HSE06 run on regular Hf atom (as a self-trapping site) near the interface of amorphous HfO2 on amorphous In3GaZn2O8, 2.4 Å into the amorphous HfO2 from interface 1, at a site bonded to 6 O, Fermi level at the VBM of amorphous In3GaZn2O8 (remark: one site in one model; includes a wider rearrangement of the stack; not converged with the cell's size; not checked against measurements) finished: formation energy relative to the as-built neutral site at charge +2 = -0.93 eV